Simulation summary

Fe₂BaCsBr₈ in P1, triclinic / DFT-HSE06 / largest magnitude of the magnetisation integrated over one Fe-centred atomic sphere 3.92 Bohr magnetons / largest magnitude of the magnetisation integrated over one Br-centred atomic sphere 0.16 Bohr magnetons
CsClF₂ in Pnnm, orthorhombic / DFT-r2SCAN / valence-band separation Ev1 − Ev2 0.00 eV
AuYCaSi₃ in Fmmm, orthorhombic / DFT-r2SCAN / lightness (L*) 74 / a* coordinate in CIELAB color space -4 / b* 1 / chroma in the CIE L*a*b* colour space 5
CrLi₈S₆ in P6₃cm, hexagonal / DFT-r2SCAN / formation energy per atom -1.33 eV per atom